DFT results

PET-OMat-S (machine-learned potential) predicts that WCuNi2 (space group I-4m2) has a single-crystal elastic constant C44 of 114.7 GPa, a Voigt-Reuss-Hill Poisson ratio ν_VRH of 0.364, a speed of sound (longitudinal, polycrystalline) of 4.982 km/s, a vt (polycrystal) of 2.307 km/s and a θD^el of 335.9 K.

PET-OMat-S (machine-learned potential) gives FeCu2Ga4 (space group I4/mmm) a single-crystal elastic constant C44 of 50.67 GPa, a Voigt-Reuss-Hill Poisson ratio ν_VRH of 0.319, a speed of sound (longitudinal, polycrystalline) of 4.651 km/s, a vt (polycrystal) of 2.398 km/s and a θD^el of 328.2 K.

PET-OMat-S (machine-learned potential) gives MgHg2ZnTe4 (space group I-42m) a single-crystal elastic constant C44 of 21.48 GPa, a highest zone-center phonon frequency of the computed cell of 232.4 cm^-1, a Voigt-Reuss-Hill Poisson ratio ν_VRH of 0.316, a speed of sound (longitudinal, polycrystalline) of 3.036 km/s, a vt (polycrystal) of 1.575 km/s and a θD^el of 161.5 K.

SevenNet-0 (machine-learned potential) gives In3NPAs (space group P3m1) a single-crystal elastic constant C44 of 12.75 GPa, a Voigt-Reuss-Hill Poisson ratio ν_VRH of 0.361, an estimated Vickers hardness (empirical correlation) of 2.757 GPa, a speed of sound (longitudinal, polycrystalline) of 3.935 km/s, a vt (polycrystal) of 1.833 km/s and a θD^el of 214.1 K.